{"compound": "Cr3Al4In4", "space_group": "Cm", "method": "optB88-vdW", "remark": "not the ground state", "N(E) within ~0.4 eV of E_F [states/eV per atom]": 0.628, "spin polarization around the Fermi energy [%]": -22.14, "maximum local spin moment [Bohr magnetons]": 2.922}